1. corundum (Al₂O₃), silicon at the oxygen position, q = +4, Si relaxed off-site to a vacancy–interstitial-like geometry, no electron–phonon scattering, defect density 1e20 cm⁻³: PBEsol (partly with r2SCAN force constants) + T-matrix and Boltzmann transport (remark: the same calculation in r2SCAN missed its lab check on dopants that give free carriers; the defect's scattering is probably a little low) avg. phonon-defect relaxation rate 1/τ_def (f = 2 THz) 4.4 ns⁻¹, avg. phonon-defect relaxation rate 1/τ_def (f = 3 THz) 53 ns⁻¹, avg. phonon-defect relaxation rate 1/τ_def (f = 4 THz) 170 ns⁻¹, avg. phonon-defect relaxation rate 1/τ_def (f = 6 THz) 330 ns⁻¹, avg. phonon-defect relaxation rate 1/τ_def (f = 8 THz) 290 ns⁻¹, avg. phonon-defect relaxation rate 1/τ_def (f = 12 THz) 290 ns⁻¹
2. beta-N₄Si₃, carbon at the nitrogen position, N 2c site on the threefold axis, -1 charge state, free-carrier scattering neglected, defect concentration 1 × 10²⁰ cm⁻³: PBEsol (partly with r2SCAN force constants) + T-matrix and Boltzmann transport (remark: the same calculation in r2SCAN missed its lab check on dopants that give free carriers; the defect's scattering is probably a little low; the change in the bonds probably reaches beyond the atoms calculated; this method makes the pure crystal's conductivity far too high) avg. phonon-defect relaxation rate 1/τ_def (f = 2 THz) 0.14 ns⁻¹, avg. phonon-defect relaxation rate 1/τ_def (f = 3 THz) 0.90 ns⁻¹, avg. phonon-defect relaxation rate 1/τ_def (f = 4 THz) 2.0 ns⁻¹, avg. phonon-defect relaxation rate 1/τ_def (f = 6 THz) 16 ns⁻¹, avg. phonon-defect relaxation rate 1/τ_def (f = 8 THz) 26 ns⁻¹, avg. phonon-defect relaxation rate 1/τ_def (f = 12 THz) 19 ns⁻¹
3. zinc-blende GeSi [F-43m], interstitial Ni, ordered model, neutral, 1e20 defects/cm³: HSE06 (partly with r2SCAN force constants) + T-matrix and Boltzmann transport (remark: the same calculation in r2SCAN missed its lab check; the real, disordered material conducts heat much less well; rough, as an atom is too loosely held to be harmonic) avg. phonon-defect relaxation rate 1/τ_def (f = 0.5 THz) 0.0091 ns⁻¹, avg. phonon-defect relaxation rate 1/τ_def (f = 1 THz) 0.20 ns⁻¹, avg. phonon-defect relaxation rate 1/τ_def (f = 1.5 THz) 25 ns⁻¹, avg. phonon-defect relaxation rate 1/τ_def (f = 2 THz) 6.1 ns⁻¹, avg. phonon-defect relaxation rate 1/τ_def (f = 3 THz) 50 ns⁻¹, avg. phonon-defect relaxation rate 1/τ_def (f = 4 THz) 68 ns⁻¹
4. 4H-CSi, copper at the carbon position, 4H polytype, quasi-cubic C site, charge q = 0, spin moment 3 μ_B, defect density 1 × 10²⁰ cm⁻³: r2SCAN + T-matrix and Boltzmann transport (remark: this method missed its lab check; leaves out scattering by the defect's spin or reorientation) avg. phonon-defect relaxation rate 1/τ_def (f = 2 THz) 0.65 ns⁻¹, avg. phonon-defect relaxation rate 1/τ_def (f = 3 THz) 8.3 ns⁻¹, avg. phonon-defect relaxation rate 1/τ_def (f = 4 THz) 380 ns⁻¹, avg. phonon-defect relaxation rate 1/τ_def (f = 6 THz) 67 ns⁻¹, avg. phonon-defect relaxation rate 1/τ_def (f = 8 THz) 97 ns⁻¹, avg. phonon-defect relaxation rate 1/τ_def (f = 12 THz) 120 ns⁻¹
5. ZnInGaO4 [R3m], P on In's site, ordered model, charge +2, no free-carrier scattering, 1e20 defects/cm³: PBEsol (partly with r2SCAN force constants) + T-matrix and Boltzmann transport (remark: the same calculation in r2SCAN missed its lab check on dopants that give free carriers; the defect's scattering is probably a little low; the real, disordered material conducts heat much less well) avg. phonon-defect relaxation rate 1/τ_def (f = 0.5 THz) 0.031 ns⁻¹, avg. phonon-defect relaxation rate 1/τ_def (f = 1 THz) 0.52 ns⁻¹, avg. phonon-defect relaxation rate 1/τ_def (f = 1.5 THz) 3.0 ns⁻¹, avg. phonon-defect relaxation rate 1/τ_def (f = 2 THz) 11 ns⁻¹, avg. phonon-defect relaxation rate 1/τ_def (f = 3 THz) 77 ns⁻¹, avg. phonon-defect relaxation rate 1/τ_def (f = 4 THz) 100 ns⁻¹
6. cubic diamond (C), substitutional nickel dopant, defect conc. 1E20/cm3, q = -1, 3 unpaired e⁻, excl. free-carrier scattering: PBEsol (partly with r2SCAN force constants) + T-matrix and Boltzmann transport (remark: the same calculation in r2SCAN missed its lab check on dopants that give free carriers; leaves out scattering by the defect's spin or reorientation; from a small supercell, whose images affect the defect strongly) avg. phonon-defect relaxation rate 1/τ_def (f = 4 THz) 1.4 ns⁻¹, avg. phonon-defect relaxation rate 1/τ_def (f = 6 THz) 24 ns⁻¹, avg. phonon-defect relaxation rate 1/τ_def (f = 8 THz) 690 ns⁻¹, avg. phonon-defect relaxation rate 1/τ_def (f = 12 THz) 61 ns⁻¹, avg. phonon-defect relaxation rate 1/τ_def (f = 16 THz) 110 ns⁻¹, avg. phonon-defect relaxation rate 1/τ_def (f = 24 THz) 100 ns⁻¹
7. monoclinic Ga₂O₃, oxygen monovacancy (V_O), fourfold-coordinated O site, neutral, defect concentration 1×10²⁰ cm⁻³: HSE06 (partly with r2SCAN force constants) + T-matrix and Boltzmann transport (remark: the same calculation in r2SCAN missed its lab check; the longest shear waves are probably too slow; a lower structure may have been missed; this charge state may not be the stable one) avg. phonon-defect relaxation rate 1/τ_def (f = 1 THz) 0.74 ns⁻¹
8. diamond-cubic Ge [Fd-3m], Mo on Ge's site, neutral, 2 unpaired electrons, 1e20 defects/cm³: PBEsol (partly with r2SCAN force constants) + T-matrix and Boltzmann transport (remark: the same calculation in r2SCAN missed its lab check; leaves out scattering by the defect's spin or reorientation; from a small supercell, whose images affect the defect strongly; the host's gap nearly or wholly closes in this functional) avg. phonon-defect relaxation rate 1/τ_def (f = 0.5 THz) 0.096 ns⁻¹, avg. phonon-defect relaxation rate 1/τ_def (f = 1 THz) 2.0 ns⁻¹, avg. phonon-defect relaxation rate 1/τ_def (f = 1.5 THz) 45 ns⁻¹, avg. phonon-defect relaxation rate 1/τ_def (f = 2 THz) 100 ns⁻¹, avg. phonon-defect relaxation rate 1/τ_def (f = 3 THz) 67 ns⁻¹, avg. phonon-defect relaxation rate 1/τ_def (f = 4 THz) 6.5 ns⁻¹
9. AlSb [F-43m], Zn on Al's site, charge -1, no free-carrier scattering, 1e20 defects/cm³: HSE06 (partly with r2SCAN force constants) + T-matrix and Boltzmann transport (remark: the same calculation in r2SCAN missed its lab check on dopants that give free carriers; the defect's scattering is probably a little low) avg. phonon-defect relaxation rate 1/τ_def (f = 0.5 THz) 0.011 ns⁻¹, avg. phonon-defect relaxation rate 1/τ_def (f = 1 THz) 0.32 ns⁻¹, avg. phonon-defect relaxation rate 1/τ_def (f = 1.5 THz) 11 ns⁻¹, avg. phonon-defect relaxation rate 1/τ_def (f = 2 THz) 39 ns⁻¹, avg. phonon-defect relaxation rate 1/τ_def (f = 3 THz) 25 ns⁻¹
10. cubic MgO [Fm3̄m], sodium at the magnesium position, q = -1, n_def = 1 × 10²⁰ cm⁻³, no scattering by free carriers: r2SCAN + T-matrix and Boltzmann transport (remark: this method missed its lab check on dopants that give free carriers; the defect's scattering is probably a little low) avg. phonon-defect relaxation rate 1/τ_def (f = 2 THz) 0.051 ns⁻¹, avg. phonon-defect relaxation rate 1/τ_def (f = 3 THz) 0.29 ns⁻¹, avg. phonon-defect relaxation rate 1/τ_def (f = 4 THz) 0.95 ns⁻¹, avg. phonon-defect relaxation rate 1/τ_def (f = 6 THz) 5.1 ns⁻¹, avg. phonon-defect relaxation rate 1/τ_def (f = 8 THz) 36 ns⁻¹, avg. phonon-defect relaxation rate 1/τ_def (f = 12 THz) 81 ns⁻¹
11. cubic AlAs, carbon at the arsenic position, q = -1, n_def = 1 × 10²⁰ cm⁻³, no scattering by free carriers: PBEsol (partly with r2SCAN force constants) + T-matrix and Boltzmann transport (remark: the same calculation in r2SCAN missed its lab check on dopants that give free carriers; the defect's scattering is probably a little low) avg. phonon-defect relaxation rate 1/τ_def (f = 0.5 THz) 0.019 ns⁻¹, avg. phonon-defect relaxation rate 1/τ_def (f = 1 THz) 0.37 ns⁻¹, avg. phonon-defect relaxation rate 1/τ_def (f = 1.5 THz) 2.5 ns⁻¹, avg. phonon-defect relaxation rate 1/τ_def (f = 2 THz) 12 ns⁻¹, avg. phonon-defect relaxation rate 1/τ_def (f = 3 THz) 100 ns⁻¹, avg. phonon-defect relaxation rate 1/τ_def (f = 4 THz) 140 ns⁻¹
12. ZB AsGa, oxygen interstitial, q = -2, n_def = 1 × 10²⁰ cm⁻³, no scattering by free carriers: HSE06 (partly with r2SCAN force constants) + T-matrix and Boltzmann transport (remark: the same calculation in r2SCAN missed its lab check on dopants that give free carriers; the defect's scattering is probably a little low) avg. phonon-defect relaxation rate 1/τ_def (f = 0.5 THz) 0.061 ns⁻¹, avg. phonon-defect relaxation rate 1/τ_def (f = 1 THz) 1.2 ns⁻¹, avg. phonon-defect relaxation rate 1/τ_def (f = 1.5 THz) 9.9 ns⁻¹, avg. phonon-defect relaxation rate 1/τ_def (f = 2 THz) 83 ns⁻¹, avg. phonon-defect relaxation rate 1/τ_def (f = 3 THz) 67 ns⁻¹, avg. phonon-defect relaxation rate 1/τ_def (f = 4 THz) 74 ns⁻¹
13. diamond cubic Si [Fd-3m], Se on Si's site, charge +1, 1 unpaired electron, no free-carrier scattering, 1e20 defects/cm³: PBEsol (partly with r2SCAN force constants) + T-matrix and Boltzmann transport (remark: the same calculation in r2SCAN missed its lab check on dopants that give free carriers; leaves out scattering by the defect's spin or reorientation; from a small supercell, whose images affect the defect strongly) avg. phonon-defect relaxation rate 1/τ_def (f = 1 THz) 0.32 ns⁻¹, avg. phonon-defect relaxation rate 1/τ_def (f = 1.5 THz) 2.0 ns⁻¹, avg. phonon-defect relaxation rate 1/τ_def (f = 2 THz) 11 ns⁻¹, avg. phonon-defect relaxation rate 1/τ_def (f = 3 THz) 190 ns⁻¹, avg. phonon-defect relaxation rate 1/τ_def (f = 4 THz) 92 ns⁻¹, avg. phonon-defect relaxation rate 1/τ_def (f = 6 THz) 110 ns⁻¹
14. rutile O₂Sn, carbon at the oxygen position, q = +4, C relaxed off-site to a vacancy–interstitial-like geometry, no electron–phonon scattering, defect density 1e20 cm⁻³: r2SCAN + T-matrix and Boltzmann transport (remark: this method missed its lab check on dopants that give free carriers; the defect's scattering is probably a little low) avg. phonon-defect relaxation rate 1/τ_def (f = 1.5 THz) 41 ns⁻¹, avg. phonon-defect relaxation rate 1/τ_def (f = 2 THz) 220 ns⁻¹, avg. phonon-defect relaxation rate 1/τ_def (f = 3 THz) 220 ns⁻¹, avg. phonon-defect relaxation rate 1/τ_def (f = 4 THz) 170 ns⁻¹, avg. phonon-defect relaxation rate 1/τ_def (f = 6 THz) 200 ns⁻¹, avg. phonon-defect relaxation rate 1/τ_def (f = 8 THz) 200 ns⁻¹
15. zinc-blende InP, bismuth at the indium position, neutral charge state, defect density 1×10²⁰ cm⁻³: PBEsol (partly with r2SCAN force constants) + T-matrix and Boltzmann transport (remark: the same calculation in r2SCAN missed its lab check; from a small supercell, whose images affect the defect strongly) avg. phonon-defect relaxation rate 1/τ_def (f = 0.5 THz) 0.36 ns⁻¹, avg. phonon-defect relaxation rate 1/τ_def (f = 1 THz) 14 ns⁻¹, avg. phonon-defect relaxation rate 1/τ_def (f = 1.5 THz) 130 ns⁻¹, avg. phonon-defect relaxation rate 1/τ_def (f = 2 THz) 42 ns⁻¹, avg. phonon-defect relaxation rate 1/τ_def (f = 3 THz) 4.9 ns⁻¹
16. monoclinic ZrO2 [P21/c], N on O's site, threefold O site, charge -1, no free-carrier scattering, 1e20 defects/cm³: r2SCAN + T-matrix and Boltzmann transport (remark: this method missed its lab check on dopants that give free carriers; the defect's scattering is probably a little low; the host's anharmonic force constants fit less well than usual) avg. phonon-defect relaxation rate 1/τ_def (f = 1.5 THz) 0.16 ns⁻¹, avg. phonon-defect relaxation rate 1/τ_def (f = 2 THz) 0.49 ns⁻¹, avg. phonon-defect relaxation rate 1/τ_def (f = 3 THz) 4.5 ns⁻¹, avg. phonon-defect relaxation rate 1/τ_def (f = 4 THz) 17 ns⁻¹, avg. phonon-defect relaxation rate 1/τ_def (f = 6 THz) 15 ns⁻¹, avg. phonon-defect relaxation rate 1/τ_def (f = 8 THz) 21 ns⁻¹
17. BN [F-43m], interstitial F, charge +1, no free-carrier scattering, 1e20 defects/cm³: HSE06 (partly with r2SCAN force constants) + T-matrix and Boltzmann transport (remark: the same calculation in r2SCAN missed its lab check on dopants that give free carriers; the defect's scattering is probably a little low; from a small supercell, whose images affect the defect strongly) avg. phonon-defect relaxation rate 1/τ_def (f = 3 THz) 0.25 ns⁻¹, avg. phonon-defect relaxation rate 1/τ_def (f = 4 THz) 120 ns⁻¹, avg. phonon-defect relaxation rate 1/τ_def (f = 6 THz) 2.5 ns⁻¹, avg. phonon-defect relaxation rate 1/τ_def (f = 8 THz) 11 ns⁻¹, avg. phonon-defect relaxation rate 1/τ_def (f = 12 THz) 68 ns⁻¹, avg. phonon-defect relaxation rate 1/τ_def (f = 16 THz) 81 ns⁻¹
18. monoclinic HfO₂ [P2₁/c], hydrogen interstitial, q = -1, n_def = 1 × 10²⁰ cm⁻³, no scattering by free carriers: PBEsol (partly with r2SCAN force constants) + T-matrix and Boltzmann transport (remark: the same calculation in r2SCAN missed its lab check on dopants that give free carriers; the defect's scattering is probably a little low; the host's anharmonic force constants fit less well than usual) avg. phonon-defect relaxation rate 1/τ_def (f = 1.5 THz) 2.7 ns⁻¹, avg. phonon-defect relaxation rate 1/τ_def (f = 2 THz) 18 ns⁻¹, avg. phonon-defect relaxation rate 1/τ_def (f = 3 THz) 37 ns⁻¹, avg. phonon-defect relaxation rate 1/τ_def (f = 4 THz) 41 ns⁻¹, avg. phonon-defect relaxation rate 1/τ_def (f = 6 THz) 61 ns⁻¹, avg. phonon-defect relaxation rate 1/τ_def (f = 8 THz) 89 ns⁻¹
19. wurtzite AlN, titanium at the aluminum position, q = +1, n_def = 1 × 10²⁰ cm⁻³, no scattering by free carriers: HSE06 (partly with r2SCAN force constants) + T-matrix and Boltzmann transport (remark: the same calculation in r2SCAN missed its lab check on dopants that give free carriers; the defect's scattering is probably a little low) avg. phonon-defect relaxation rate 1/τ_def (f = 2 THz) 0.23 ns⁻¹, avg. phonon-defect relaxation rate 1/τ_def (f = 3 THz) 1.3 ns⁻¹, avg. phonon-defect relaxation rate 1/τ_def (f = 4 THz) 5.0 ns⁻¹, avg. phonon-defect relaxation rate 1/τ_def (f = 6 THz) 66 ns⁻¹, avg. phonon-defect relaxation rate 1/τ_def (f = 8 THz) 51 ns⁻¹, avg. phonon-defect relaxation rate 1/τ_def (f = 12 THz) 34 ns⁻¹
20. wurtzite ZnO [P63mc], V on Zn's site, charge +3, no free-carrier scattering, 1e20 defects/cm³: r2SCAN + T-matrix and Boltzmann transport (remark: this method missed its lab check on dopants that give free carriers; the defect's scattering is probably a little low; the longest shear waves are probably too slow) avg. phonon-defect relaxation rate 1/τ_def (f = 0.5 THz) 0.095 ns⁻¹, avg. phonon-defect relaxation rate 1/τ_def (f = 1 THz) 0.94 ns⁻¹
21. cubic GaP, nitrogen at the phosphorus position, neutral charge state, defect density 1×10²⁰ cm⁻³: HSE06 (partly with r2SCAN force constants) + T-matrix and Boltzmann transport (remark: the same calculation in r2SCAN missed its lab check) avg. phonon-defect relaxation rate 1/τ_def (f = 0.5 THz) 0.0016 ns⁻¹, avg. phonon-defect relaxation rate 1/τ_def (f = 1 THz) 0.032 ns⁻¹, avg. phonon-defect relaxation rate 1/τ_def (f = 1.5 THz) 0.26 ns⁻¹, avg. phonon-defect relaxation rate 1/τ_def (f = 2 THz) 1.4 ns⁻¹, avg. phonon-defect relaxation rate 1/τ_def (f = 3 THz) 22 ns⁻¹
22. zinc-blende AsIn [F4̄3m], selenium at the arsenic position, q = +1, n_def = 1 × 10²⁰ cm⁻³, no scattering by free carriers: PBEsol (partly with r2SCAN force constants) + T-matrix and Boltzmann transport (remark: the same calculation in r2SCAN missed its lab check on dopants that give free carriers; the defect's scattering is probably a little low; the host's gap nearly or wholly closes in this functional) avg. phonon-defect relaxation rate 1/τ_def (f = 0.5 THz) 0.0088 ns⁻¹, avg. phonon-defect relaxation rate 1/τ_def (f = 1 THz) 0.83 ns⁻¹, avg. phonon-defect relaxation rate 1/τ_def (f = 1.5 THz) 13 ns⁻¹, avg. phonon-defect relaxation rate 1/τ_def (f = 2 THz) 5.2 ns⁻¹
23. cubic In₂O₃, oxygen monovacancy (V_O), neutral charge state, defect density 1×10²⁰ cm⁻³: r2SCAN + T-matrix and Boltzmann transport (remark: this method missed its lab check; a lower structure may have been missed; this charge state may not be the stable one) avg. phonon-defect relaxation rate 1/τ_def (f = 0.5 THz) 0.091 ns⁻¹, avg. phonon-defect relaxation rate 1/τ_def (f = 1 THz) 1.9 ns⁻¹, avg. phonon-defect relaxation rate 1/τ_def (f = 1.5 THz) 21 ns⁻¹, avg. phonon-defect relaxation rate 1/τ_def (f = 2 THz) 150 ns⁻¹, avg. phonon-defect relaxation rate 1/τ_def (f = 3 THz) 73 ns⁻¹, avg. phonon-defect relaxation rate 1/τ_def (f = 4 THz) 58 ns⁻¹
24. zinc-blende BP [F-43m], W on B's site, charge +1, 2 unpaired electrons, no free-carrier scattering, 1e20 defects/cm³: HSE06 (partly with r2SCAN force constants) + T-matrix and Boltzmann transport (remark: the same calculation in r2SCAN missed its lab check on dopants that give free carriers; leaves out scattering by the defect's spin or reorientation; from a small supercell, whose images affect the defect strongly) avg. phonon-defect relaxation rate 1/τ_def (f = 1.5 THz) 2.4 ns⁻¹, avg. phonon-defect relaxation rate 1/τ_def (f = 2 THz) 20 ns⁻¹, avg. phonon-defect relaxation rate 1/τ_def (f = 3 THz) 360 ns⁻¹, avg. phonon-defect relaxation rate 1/τ_def (f = 4 THz) 49 ns⁻¹, avg. phonon-defect relaxation rate 1/τ_def (f = 6 THz) 110 ns⁻¹, avg. phonon-defect relaxation rate 1/τ_def (f = 8 THz) 180 ns⁻¹